{"formula": "LuNiO₃ perovskite", "sg": "P2₁/c", "xc": "r2SCAN+U", "net magnetic moment [μB/atom]": 0.2}
{"formula": "Ti₄Ta₂O₁₃", "sg": "P2/m", "xc": "DFT (r2SCAN)", "net magnetic moment [μB/atom]": 0.0}
{"formula": "SrPt5P3", "sg": "Cmcm", "xc": "DFT (r2SCAN)", "net magnetic moment [μB/atom]": 0.0}
{"formula": "Si₅S₂", "sg": "P-4m2", "xc": "r2SCAN+D4", "net magnetic moment [μB/atom]": 0.0}
{"formula": "Ba₆NiGe₁₄Si₉O₅₄", "sg": "P3", "xc": "DFT (r2SCAN)", "net magnetic moment [μB/atom]": 0.0}
{"formula": "LiCaLaWO6", "sg": "Pc", "xc": "PBE0", "net magnetic moment [μB/atom]": 0.0}
{"formula": "HfV₉O₂₅", "sg": "P-1", "xc": "r2SCAN+U", "remark": "the magnetic order is undecided", "net magnetic moment [μB/atom]": 0.0}
{"formula": "NOF", "sg": "P2₁2₁2₁", "xc": "r2SCAN+rVV10", "net magnetic moment [μB/atom]": 0.0}
{"formula": "Mg₂NiIn₈", "sg": "P4/mmm", "xc": "DFT (r2SCAN)", "net magnetic moment [μB/atom]": 0.0}
{"formula": "AgCu₁₅InB₁₅S₃₂", "sg": "P-4", "xc": "B3LYP", "net magnetic moment [μB/atom]": 0.0}
{"formula": "NiTc2O8", "sg": "C2/m", "xc": "r2SCAN+U+rVV10", "net magnetic moment [μB/atom]": 0.0}
{"formula": "HgCd₂BeO₄", "sg": "Pmn2₁", "xc": "DFT (r2SCAN)", "net magnetic moment [μB/atom]": 0.0}
{"formula": "LiSm₂SbO₆", "sg": "P2₁/c", "xc": "DFT (r2SCAN)", "remark": "4f moments left out", "net magnetic moment [μB/atom]": 0.0}
{"formula": "W2MoGa", "sg": "P4/nmm", "xc": "DFT (r2SCAN)", "net magnetic moment [μB/atom]": 0.0}
{"formula": "Bi₃Co₃O₁₁", "sg": "Pn-3", "xc": "DFT (r2SCAN)", "remark": "the magnetic order is undecided", "net magnetic moment [μB/atom]": 0.1}
{"formula": "B2 TbMg", "xc": "DFT (r2SCAN)", "remark": "4f moments left out", "net magnetic moment [μB/atom]": 0.0}
{"formula": "InAlBr₆", "sg": "R3", "xc": "r2SCAN+rVV10", "net magnetic moment [μB/atom]": 0.0}
{"formula": "Pt₂Cu₅", "sg": "C2/m", "xc": "DFT (r2SCAN)", "net magnetic moment [μB/atom]": 0.0}
{"formula": "CaHf₃N₄", "sg": "Pmmm", "xc": "r2SCAN+rVV10", "net magnetic moment [μB/atom]": 0.0}
{"formula": "Mn4CoGe3", "sg": "P-31m", "xc": "DFT (r2SCAN)", "net magnetic moment [μB/atom]": 1.8}
{"formula": "LiSn₂As₃", "sg": "Cmc2₁", "xc": "DFT (r2SCAN)", "net magnetic moment [μB/atom]": 0.0}
{"formula": "Na₂Y₄SnSe₂S₆", "sg": "C2/m", "xc": "DFT (r2SCAN)", "net magnetic moment [μB/atom]": 0.0}
{"formula": "PtAuSn₂", "sg": "P-3m1", "xc": "r2SCAN+rVV10", "net magnetic moment [μB/atom]": 0.0}
{"formula": "ScHf6Pt7Ge7", "sg": "R3", "xc": "DFT (r2SCAN)", "net magnetic moment [μB/atom]": 0.0}
{"formula": "Th3Ni4Sb4", "sg": "I-42m", "xc": "DFT (r2SCAN)", "net magnetic moment [μB/atom]": 0.0}
{"formula": "Sr₂Ca₂Ru₂O₉", "sg": "P321", "xc": "hybrid DFT (HSE06)", "net magnetic moment [μB/atom]": 0.0}
{"formula": "CsCo3In4", "sg": "R-3m", "xc": "r2SCAN+rVV10", "remark": "the magnetic order is undecided", "net magnetic moment [μB/atom]": 0.6}
{"formula": "CsZnAsO₄", "sg": "P2₁/c", "xc": "DFT (r2SCAN)", "net magnetic moment [μB/atom]": 0.0}
{"formula": "Ba₅Ta₂₄O₆₃(BO₃)", "sg": "P1", "xc": "DFT (r2SCAN)", "remark": "the magnetic order is undecided", "net magnetic moment [μB/atom]": 0.0}
{"formula": "LuBeAlO4", "sg": "Pnma", "xc": "DFT (r2SCAN)", "net magnetic moment [μB/atom]": 0.0}
{"formula": "Ca₂MgTiO₅", "sg": "Ima2", "xc": "SCAN", "net magnetic moment [μB/atom]": 0.0}
{"formula": "KHf7TaC2N8", "sg": "Pm", "xc": "DFT (r2SCAN)", "net magnetic moment [μB/atom]": 0.0}